Simulation summary

When hexagonal ZnNb₄C₂S [P-6m2] is calculated with hybrid DFT (HSE06), the computed electronic band gap is 0.00 eV.
We ran HISS on hexagonal Au₂Hf [P6/mmm] (in the HfCu₂ lattice) and found that its computed electronic band gap is 0.00 eV.